At the r2SCAN+SOC level, La2LiS8Y3 (#1) (remark: doubtful: the cell and its end members may not have kept one structure) shows an energy of mixing from La5LiS8 and Y5LiS8 in the I-4 structure of 15.13 meV/atom.
According to MACE-MPA-0 (machine-learned potential), La4YLiS8 (I-4) (remark: doubtful: the cell and its end members may not have kept one structure) has an energy of mixing from La5LiS8 and Y5LiS8 in the I-4 structure of 0.817 meV/atom.